## triclinic La4FeGa3O12 (P-1)
r2SCAN+U results
remark: without LO-TO splitting
highest-frequency Γ mode without LO–TO splitting: 711 cm-1

## orthorhombic Hf3AlN (Cmcm)
DFT-r2SCAN results
remark: without LO-TO splitting
highest-frequency Γ mode without LO–TO splitting: 531 cm-1

## LuAlO3 (Pnma)
DFT-r2SCAN results
remark: without LO-TO splitting
highest-frequency Γ mode without LO–TO splitting: 728 cm-1

## CaAl2S4 (Cccm)
DFT-r2SCAN results
remark: without LO-TO splitting
highest-frequency Γ mode without LO–TO splitting: 525 cm-1

## YNi2Ge2 (I4/mmm)
DFT-r2SCAN results
remark: without LO-TO splitting
highest-frequency Γ mode without LO–TO splitting: 260 cm-1

## monoclinic CsRbSnTeS2 (C2/m)
r2SCAN+rVV10 results
remark: without LO-TO splitting
highest-frequency Γ mode without LO–TO splitting: 382 cm-1

## CuAl3P2Se2 (P-4m2)
DFT-r2SCAN results
remark: without LO-TO splitting
highest-frequency Γ mode without LO–TO splitting: 455 cm-1

## monoclinic Cu2(PO4)F (C2/c)
DFT-r2SCAN results
remark: without LO-TO splitting
highest-frequency Γ mode without LO–TO splitting: 1133 cm-1